Calculated properties

Crystal & Symmetry & System & Theory & Remark & Result \\
\hline
bare β-Si3N4(0001) & - & C atom (bonded to 3 H and C; C-C 1.53 Å) of intact adsorbed Ru(EtCp)2, coverage 0.67 per nm² & PBEsol ΔSCF on r2SCAN+rVV10 geometries & not checked against measurements; the surface is metastable, as it has a lower form; partly dissociated, with a bond stretched by over 18% & core-level C 1s binding-energy shift (relative to C bonded to 3 H and C in gaseous Ru(EtCp)2) 0.16 eV \\
hydroxylated α-cristobalite SiO2(101) (single silanols, 4.9 OH/nm²) & - & C atom (in C6H18N3O3Zr; bonded to 3 H and N; one of 5 alike) of the adsorbed product of the step O-Zr(NMe2)3* + O3 → O-Zr(NMe2)2(NMeCH2-OOOH)* (earlier: Zr(NMe2)4 binds at O-H and loses NMe2 as HNMe2), coverage 0.61 per nm² & HSE06 ΔSCF on r2SCAN+rVV10 geometries & not checked against measurements; the product may have lower forms & core-level C 1s binding-energy shift (relative to C bonded to 3 H and N in gaseous Zr(NMe2)4, a mean over 8 such atoms) -0.03 eV \\
bare monoclinic ZrO2(-111) & - & C atom (in C3H9Si; bonded to 3 H and Si; one of 3 alike) of reacted SiMe3(OMe) (split into C3H9Si (on O) and CH3O (on Zr)), coverage 0.75 per nm² & PBEsol ΔSCF on r2SCAN+rVV10 geometries & not checked against measurements; other products may be lower & core-level C 1s binding-energy shift (relative to C bonded to 3 H and Si in gaseous SiMe3(OMe)) -0.31 eV \\
bare Cu(100) & - & C atom (bonded to H and 2 C, and to Cu of the surface) of intact adsorbed hexafluoroacetylacetone (enol), coverage 0.99 per nm² & RPBE ΔSCF on r2SCAN+rVV10 geometries & not checked against measurements & core-level C 1s binding-energy shift (relative to C bonded to H and 2 C in gaseous Hhfac, after adding the adsorbate-free surface's work function) -2.88 eV \\
nitrided SiO2 on the polar faces of 4H-SiC & - & C atom (bonded to 4 Si at 1.86 to 1.92 Å; 2.4 Å from the defect's centre; 3.3 Å into the 4H-SiC from the interface at the C face (000-1) of 4H-SiC) at interstitial H (charge -1; 2.1 Å into the 4H-SiC from the interface at the C face (000-1) of 4H-SiC) in a stack & PBEsol ΔSCF on HSE06 geometries & atoms' shifts narrowly missed their lab check; one small model of the interface & core-level C 1s binding-energy shift (relative to the mean line inside the 4H-SiC without the defect) -0.38 eV; initial-state part of the C 1s shift (relative to the mean line inside the 4H-SiC without the defect) -0.41 eV; final-state (screening) part of the C 1s shift (relative to the mean line inside the 4H-SiC without the defect) 0.03 eV \\
non-crystalline Ta2O5 carrying 4.7 OH per nm² of surface & - & C atom (in C8H26HfN4; bonded to 3 H and N; C-N 1.46 Å) of reacted Hf(NMe2)4 (turned into C8H26HfN4 (with H2 from the slab, on O)), coverage 0.79 per nm² & r2SCAN ΔSCF on r2SCAN+rVV10 geometries & not checked against measurements; one small patch, and a learned potential made the glass; the surface is metastable, as it has a lower form; other products may be lower & core-level C 1s binding-energy shift (relative to C bonded to 3 H and N in gaseous Hf(NMe2)4, a mean over 8 such atoms) -1.11 eV; initial-state part of the C 1s shift (relative to C bonded to 3 H and N in gaseous Hf(NMe2)4, a mean over 8 such atoms) 0.10 eV; final-state (screening) part of the C 1s shift (relative to C bonded to 3 H and N in gaseous Hf(NMe2)4, a mean over 8 such atoms) -1.21 eV \\
4H-SiC & P63mc & Sc on Si's site next to a vacancy of C, 4H polytype, charge -1, on the C site with 4 Si at 1.88 to 1.90 Å and the Si site with 4 C at 1.88 to 1.89 Å, atom: C with 3 Si at 1.82 to 1.84 Å and 1 Sc at 2.15 Å, 2.1 Å from the defect & PBEsol ΔSCF on r2SCAN geometries & such values missed their lab check; the ground state's spin is unsure & core-level C 1s binding-energy shift (relative to the same site in the perfect crystal) -1.28 eV; core-level C 1s binding-energy shift (relative to the mean over C's sites in the perfect crystal) -1.31 eV \\
bare, unpassivated amorphous InGaZnO4 & - & C atom (in C2H6N; bonded to 3 H and N; one of 2 alike) of reacted ZrCp(NMe2)3 (split into C9H17N2Zr (on O and Zn) and C2H6N (on Ga)), coverage 0.86 per nm² & r2SCAN ΔSCF on r2SCAN+rVV10 geometries & not checked against measurements; one small patch, and a learned potential made the glass; other products may be lower & core-level C 1s binding-energy shift (relative to C bonded to 3 H and N in gaseous ZrCp(NMe2)3) 0.28 eV \\
AlN(0001) with 75% F coverage relative to the top-layer Al sites & - & C atom (bonded to 3 H and Si, and to Al of the surface; one of 2 alike) of intact adsorbed SiMe3Cl, coverage 1.00 per nm² & HSE06 ΔSCF on r2SCAN+rVV10 geometries & not checked against measurements; the slab has an unscreened polarization field; at best metastable, as a reacted form is lower; a bond of the surface opens & core-level C 1s binding-energy shift (relative to C bonded to 3 H and Si in gaseous SiMe3Cl) 0.69 eV \\
hydroxylated monoclinic HfO2(-111), with 2.3 terminal OH and 2.3 bridging OH per nm² & - & C atom (in a molecule with no bond to the surface; bonded to H, 2 C and Ru; one of 8 alike) of intact adsorbed Ru(EtCp)2, coverage 0.76 per nm² & r2SCAN ΔSCF on r2SCAN+rVV10 geometries & not checked against measurements & core-level C 1s binding-energy shift (relative to C bonded to H, 2 C and Ru in gaseous Ru(EtCp)2, a mean over 8 such atoms) -0.28 eV; initial-state part of the C 1s shift (relative to C bonded to H, 2 C and Ru in gaseous Ru(EtCp)2, a mean over 8 such atoms) 0.53 eV; final-state (screening) part of the C 1s shift (relative to C bonded to H, 2 C and Ru in gaseous Ru(EtCp)2, a mean over 8 such atoms) -0.81 eV \\
adsorbate-free Ta (110) facet & - & C atom (in C2H6N; bonded to 3 H and N; one of 2 alike) of the adsorbed product of the step Ti(NMe2)4 → Ti(NMe2)3* + NMe2*, coverage 0.81 per nm² & PBEsol ΔSCF on r2SCAN+rVV10 geometries & not checked against measurements; the product may have lower forms & core-level C 1s binding-energy shift (relative to C bonded to 3 H and N in gaseous Ti(NMe2)4, a mean over 8 such atoms, after adding the adsorbate-free surface's work function) -0.53 eV \\
hydroxylated α-Al2O3(0001), with 15.3 bridging OH per nm² & - & C atom (in C2H6AlO; bonded to 3 H and O) of the adsorbed product of the step O-AlMe2* + H2O2 → O-AlMe(OMe)* + H2O (earlier: AlMe3 monomer binds at O-H and loses Me as CH4), coverage 0.73 per nm² & PBEsol ΔSCF on r2SCAN+rVV10 geometries & not checked against measurements; the product may have lower forms & core-level C 1s binding-energy shift (relative to C bonded to 3 H and Al in gaseous AlMe3) 0.88 eV \\